Calculated properties

formula & space group & case & theory & remark & result \\
\hline
triclinic CuAsO$_{2}$ & P$\bar{1}$, no. 2 & sheet, 2 layers & HSE06+D3(BJ) & - & electron affinity 2.53 eV \\
B11 TiAu & - & Fe$_\text{Ti}$, 1 in 16 & PBEsol & - & density of states within about 0.4 eV of the Fermi level 0.674 states/eV per atom; spin polarisation near the Fermi level 3.94 %; net spin moment of the cell 2.296 μB; largest spin moment on one atom 2.422 μB \\
monoclinic Sr$_{3}$RuC$_{4}$ & C2/m, no. 12 & (0 1 0) surface plane, 3.7 Å film & r2SCAN & - & electron affinity 1.54 eV \\
hexagonal NiZn$_{2}$Al$_{6}$ & P$\bar{6}$2m, no. 189 & (10$\bar{1}$0) surface plane, 17.9 Å film & LDA & doubtful: the k-mesh, or the interpolation on it, may be too coarse & density of states within about 0.2 eV of the Fermi level 0.301 states/eV per atom \\